DFT results

Crystal & Space group & System & Functional & Remark & Result \\
\hline
4H-SiC & P6$_3$mc, No. 186 & Zn$_{i}$ center, at the global minimum of its migration energy profile & hybrid DFT (HSE06) & not checked against measurements & relaxation volume in charge state +2 with the Fermi level at the valence band maximum 12.2 Å³; relaxation volume for q = +2, E$_F$ at the CBM 13.0 Å³ \\
bixbyite In2O3 & Ia-3 & Al on In's site next to N on O's site, in its lowest form at each charge & DFT (r2SCAN) & not checked against measurements & relaxation volume in charge state +1 with the Fermi level at the valence band maximum -8.6 Å³; relaxation volume for q = +1, E$_F$ at the CBM -3.2 Å³; minimum dE_f/dε over defect orientations for biaxial tensile strain in the (001) plane, q = +1, E$_F$ at the VBM 41 meV/%; maximum dE_f/dε over defect orientations for biaxial tensile strain in the (001) plane, q = +1, E$_F$ at the VBM 165 meV/%; strain sensitivity of the defect formation energy under [110] uniaxial tensile stress, signed minimum over orientations (q = +1, Fermi level at VBM) -4 meV/%; max. dE_f/dε over orientations (uniaxial stress ∥ [110], tensile ε > 0, q = +1, E$_F$ = E$_{VBM}$) 91 meV/% \\
Si & Fd-3m & Ti on Si's site at the coherent twin boundary on (111), charge 0 & r²SCAN (VASP) & - & relaxation volume at a bulk-like site far from the fault plane 9.3 Å³ \\
MgO & Fm-3m & Zr on Mg's site, in its lowest form at each charge & hybrid DFT (HSE06) & not checked against measurements & Ω$_{rel}$ at q = 0 10.3 Å³ \\
cubic GaAs & - & V$_{As}$–C$_{As}$, lowest-energy structure taken separately for each charge & hybrid DFT (HSE06) & - & Ω$_{rel}$ at q = 0 -35.3 Å³; (dE_f/dε_∥)_min over orientations, (001) biaxial strain, tension positive, q = 0 125 meV/%; max. slope of formation energy vs. (001) biaxial tensile strain across orientational variants of the defect, charge 0 251 meV/%; dE_f/dε for uniaxial stress ∥ [110] (ε > 0 in tension, q = 0, min. over orientations) 40 meV/%; highest slope of formation energy vs. tensile strain among defect orientations, uniaxial stress along [110], charge 0 183 meV/% \\
zincblende InP & - & V$_{In}$–Ti$_{In}$, at the global minimum of its migration energy profile & hybrid DFT (HSE06) & the same calculation in r2SCAN missed its lab check & relaxation volume in charge state -2 with the Fermi level at the valence band maximum -24.4 Å³; relaxation volume for q = -2, E$_F$ at the CBM -52.8 Å³ \\
diamond-cubic Ge & - & F$_{i}$–C$_{Ge}$, lowest-energy structure taken separately for each charge & DD-r²SCAN & - & relaxation volume in charge state -1 with the Fermi level at the valence band maximum -19.2 Å³; relaxation volume for q = -1, E$_F$ at the CBM -26.9 Å³; minimum dE_f/dε over defect orientations for biaxial tensile strain in the (001) plane, q = -1, E$_F$ at the VBM 105 meV/%; maximum dE_f/dε over defect orientations for biaxial tensile strain in the (001) plane, q = -1, E$_F$ at the VBM 120 meV/%; strain sensitivity of the defect formation energy under [110] uniaxial tensile stress, signed minimum over orientations (q = -1, Fermi level at VBM) 49 meV/%; max. dE_f/dε over orientations (uniaxial stress ∥ [110], tensile ε > 0, q = -1, E$_F$ = E$_{VBM}$) 59 meV/% \\
Zr3Al & Pm-3m & Zr on Al's site & DFT (r2SCAN) & - & ΔV$_{rel}$, 216-site supercell 11.9 Å³; d$_{min}$(defect–Zr) 3.15 Å \\
rutile GeO2 & P42/mnm & vacancy of O next to a vacancy of O, in its lowest form at each charge & hybrid DFT (HSE06) & not checked against measurements & relaxation volume in charge state +1 with the Fermi level at the valence band maximum 6.2 Å³; relaxation volume for q = +1, E$_F$ at the CBM 14.7 Å³ \\
zincblende BN & - & N$_{B}$ center, lowest-energy structure taken separately for each charge & DD-r²SCAN & not checked against measurements & relaxation volume in charge state +1 with the Fermi level at the valence band maximum 1.3 Å³; relaxation volume for q = +1, E$_F$ at the CBM 1.9 Å³; formation energy shift per percent of tensile biaxial (001) strain, q = +1, at E$_F$ = E$_V$ -53 meV/%; strain sensitivity of the defect formation energy under [110] uniaxial tensile stress, signed minimum over orientations (q = +1, Fermi level at VBM) -103 meV/%; max. dE_f/dε over orientations (uniaxial stress ∥ [110], tensile ε > 0, q = +1, E$_F$ = E$_{VBM}$) 49 meV/% \\
α-GaN & - & O$_{N}$–Li$_{Ga}$, lowest-energy structure taken separately for each charge & DD-r²SCAN & not checked against measurements & relaxation volume in charge state -1 with the Fermi level at the valence band maximum 0.3 Å³; relaxation volume for q = -1, E$_F$ at the CBM -5.8 Å³; formation energy shift per percent of tensile biaxial (001) strain, q = -1, at E$_F$ = E$_V$ 8 meV/%; strain sensitivity of the defect formation energy under [100] uniaxial tensile stress, signed minimum over orientations (q = -1, Fermi level at VBM) 0 meV/%; max. dE_f/dε over orientations (uniaxial stress ∥ [100], tensile ε > 0, q = -1, E$_F$ = E$_{VBM}$) 8 meV/% \\
Al & Fm$\bar{3}$m, No. 225 & H$_{i}$ center, at the global minimum of its migration energy profile & DFT (r2SCAN) & a rival form or path lies close; the same calculation in PBEsol missed its lab check & relaxation volume ΔV$_{rel}$ 4.3 Å³ \\
zincblende AlAs & F$\bar{4}$3m, No. 216 & V$_{As}$–C$_{As}$, lowest-energy structure taken separately for each charge & DD-r²SCAN & not checked against measurements & relaxation volume in charge state +2 with the Fermi level at the valence band maximum -12.5 Å³; relaxation volume for q = +2, E$_F$ at the CBM -18.3 Å³; minimum dE_f/dε over defect orientations for biaxial tensile strain in the (001) plane, q = +2, E$_F$ at the VBM 24 meV/%; maximum dE_f/dε over defect orientations for biaxial tensile strain in the (001) plane, q = +2, E$_F$ at the VBM 84 meV/%; strain sensitivity of the defect formation energy under [110] uniaxial tensile stress, signed minimum over orientations (q = +2, Fermi level at VBM) -11 meV/%; max. dE_f/dε over orientations (uniaxial stress ∥ [110], tensile ε > 0, q = +2, E$_F$ = E$_{VBM}$) 43 meV/% \\
ZrSi2 & Cmcm & interstitial C & DFT (r2SCAN) & - & ΔV$_{rel}$, 216-site supercell 12.4 Å³; d$_{min}$(defect–Si) 1.86 Å; Bader charge of the C defect atom -2.66 e \\
zincblende SiGe & - & O$_{i}$–F$_{i}$, ordered alloy, ground-state structure in each charge state & DFT (r2SCAN) & not checked against measurements & relaxation volume in charge state -1 with the Fermi level at the valence band maximum 15.6 Å³; relaxation volume for q = -1, E$_F$ at the CBM 18.4 Å³; minimum dE_f/dε over defect orientations for biaxial tensile strain in the (001) plane, q = -1, E$_F$ at the VBM -115 meV/%; maximum dE_f/dε over defect orientations for biaxial tensile strain in the (001) plane, q = -1, E$_F$ at the VBM -103 meV/%; strain sensitivity of the defect formation energy under [110] uniaxial tensile stress, signed minimum over orientations (q = -1, Fermi level at VBM) -102 meV/%; max. dE_f/dε over orientations (uniaxial stress ∥ [110], tensile ε > 0, q = -1, E$_F$ = E$_{VBM}$) 3 meV/% \\
InGaZnO4 & P2/m & N on O's site next to N on O's site, with its cations ordered, in its lowest form at each charge & DD-r²SCAN & the spin is unsure; not checked against measurements & relaxation volume in charge state +2 with the Fermi level at the valence band maximum 12.2 Å³; relaxation volume for q = +2, E$_F$ at the CBM 19.6 Å³ \\